DFT-HSE06 predicts that an O self-interstitial (O_i) in c-In2O3 (charge +1, spin 1/2, about C1 symmetry, nucleus: O with 1 O at 1.32 Å and 2 In at 2.18 to 2.32 Å, part of the defect and with the most spin) has a local p-channel spin population (PAW-sphere projection) of 0.461 electrons.

DFT-HSE06 predicts that a Si self-interstitial (Si_i) in low quartz (SiO2) (charge +3, spin 1/2, about C1 symmetry, nucleus: O with 3 Si at 1.71 to 1.77 Å, 1.77 Å from the atom with the most spin) (remark: this charge is never the stable one) has a local p-channel spin population (PAW-sphere projection) of 0.045 electrons.

DFT-HSE06 gives a N–Si defect pair (N_O–Si_Hf) in monoclinic HfO2 (space group P21/c) (charge 0, spin 1/2, on the O site with 4 Hf at a mean 2.20 Å, about C1 symmetry, nucleus: N with 1 Si at 1.77 Å and 3 Hf at 2.38 to 2.78 Å, part of the defect and with the most spin) (remark: this charge is never the stable one) a local p-channel spin population (PAW-sphere projection) of 0.497 electrons.

DFT-HSE06 predicts that B on Al's site next to a vacancy of Al in wurtzite AlN (space group P63mc) (charge 0, spin 3/2, about C1 symmetry, nucleus: N with 1 B at 1.59 Å and 2 Al at 1.93 to 1.94 Å, with the most spin) has a local p-channel spin population (PAW-sphere projection) of 0.508 electrons.

DFT-HSE06 gives interstitial O next to interstitial O in alpha-Al2O3 (space group R-3c) (charge +1, spin 1/2, about C1 symmetry, nucleus: O with 1 O at 1.33 Å and 1 Al at 1.77 Å, part of the defect and with the most spin) a local p-channel spin population (PAW-sphere projection) of 0.487 electrons.

DFT-HSE06 predicts that O-site N (N_O) in tetragonal GeO2 (charge 0, spin 1/2, about C2v symmetry, nucleus: O with 3 Ge at 1.88 to 1.90 Å, 2.47 Å from the atom with the most spin) has a local p-channel spin population (PAW-sphere projection) of 0.001 electrons.

DFT-HSE06 gives a Cu–H defect pair (Cu_Zn–H_i) in B4 ZnO (charge +1, spin 1/2, about Cs symmetry, nucleus: O with 1 Cu at 1.90 Å and 3 Zn at 2.02 Å, 1.9 Å from the atom with the most spin) a local p-channel spin population (PAW-sphere projection) of 0.099 electrons.

DFT-HSE06 predicts that Zn on Si's site in Si2N2O (space group Cmc21) (charge +1, spin 3/2, about C1 symmetry, nucleus: N with 2 Si at 1.74 to 1.75 Å and 1 Zn at 1.92 Å, 3.02 Å from the atom with the most spin) (remark: not fully relaxed) has a local p-channel spin population (PAW-sphere projection) of 0.510 electrons.

DFT-HSE06 gives O-site C (C_O) in ordered Hf0.5Zr0.5O2 (space group Pc) (polar orthorhombic phase, Hf and Zr in alternate (001) planes, charge -1, spin 1/2, on the O site with 2 Hf and 2 Zr at a mean 2.19 Å, about C1 symmetry, nucleus: O with 2 Zr at 2.13 to 2.25 Å and 2 Hf at 2.15 to 2.27 Å, 2.53 Å from the atom with the most spin) (remark: this charge is never the stable one) a local p-channel spin population (PAW-sphere projection) of 0.050 electrons.

DFT-HSE06 gives a vacancy of Ti in tetragonal SrTiO3 (space group I4/mcm) (charge -1, spin 1/2, about C1 symmetry, nucleus: O with 1 O at 1.32 Å and 2 Sr at 2.49 to 2.50 Å, part of the defect and with the most spin) (remark: this charge is never the stable one; the state is in doubt; some of the distortion may be the host's own) a local p-channel spin population (PAW-sphere projection) of 0.426 electrons.

DFT-HSE06 predicts that Si-site P (P_Si) in beta-Si3N4 (charge -2, spin 1/2, about C1 symmetry, nucleus: N with 3 Si at 1.72 to 1.75 Å, 3.04 Å from the atom with the most spin) (remark: this charge is never the stable one) has a local p-channel spin population (PAW-sphere projection) of 0.019 electrons.

DFT-HSE06 gives B on Ga's site next to interstitial N in wurtzite GaN (space group P63mc) (charge +2, spin 1/2, about Cs symmetry, nucleus: N with 1 B at 1.47 Å and 3 Ga at 1.98 to 2.12 Å, 2.41 Å from the atom with the most spin) a local p-channel spin population (PAW-sphere projection) of 0.017 electrons.